DFT results

Calculations on Bi2 C1 Ti4 (No. 139) with DFT-r2SCAN yield an elastic constant C11 of 155 GPa, an elastic constant C12 of 71.0 GPa, an elastic constant C13 of 28.6 GPa, an elastic constant C33 of 192 GPa, an elastic constant C44 of 25.0 GPa and an elastic constant C66 of 45.5 GPa.